DFT results

DFT (r2SCAN) predicts that intermetallic Fe5PtCoNi3 (P4mm) (+1.6% biaxial strain in the (001) plane, other dimensions held) has a net magnetization of 1.95 μB/atom.